r2SCAN meta-GGA run on bismuth sesquioxide [P4̄3n] finished: ΔEf = -1.2 eV per atom [measured: Bi2O3 (P21/c): formation enthalpy = -573.9 kJ/mol]
HSE06 hybrid DFT run on LiBa2Sr2AgSc2HfO8Te2 [I-4m2] finished: calculated bandgap energy = 3.0 eV
r2SCAN+rVV10 run on Tl3NbS4 [I-43m] finished: rigidity modulus = 7 GPa, elastic modulus (E) = 19 GPa
r2SCAN meta-GGA run on monoclinic barium disilicate(001) surface finished: surface energy per unit area = 0.7 J m⁻²
HSE06+D3 run on CO₃Pt [P2₁/m] finished: calculated bandgap energy = 2.2 eV
r2SCAN meta-GGA run on Sr2Si5N8 [Pmn21] finished: ΔEf = -1.4 eV per atom
r2SCAN+rVV10 run on pyrochlore Dy₂Hf₂O₇ finished: density = 9.32 g cm⁻³, formation energy with respect to competing phases = 34 meV atom⁻¹
r2SCAN meta-GGA run on PrN2 [C2/c] (remark: 4f moments left out) finished: magnetic moment = 0.0 Bohr magnetons per atom
rev-vdW-DF2 run on CaMo₂O₁₂P₂Si [C2/c] (remark: the magnetic order is undecided) finished: magnetic moment = 0.2 Bohr magnetons per atom
r2SCAN+rVV10 run on CsS₃Se₃ [P1̄] finished: area-averaged γ of the equilibrium crystal shape (ECS) = 0.18 J m⁻², area fraction of the dominant facet family in the Wulff shape = 25 %, flatness of the equilibrium crystal habit = 1.06, elongation ratio of the Wulff shape = 1.34, Wulff shape sphericity Ψ = 0.90, E_f of a 5 nm nanoparticle = -0.313 eV per atom
r2SCAN meta-GGA run on As₅O₁₂Y₃(100) surface [I4̄3m] finished: ionization potential = 5.7 eV
r2SCAN+rVV10 run on Y2Sn3Te6 [C2/m] finished: ΔEf = -0.9 eV per atom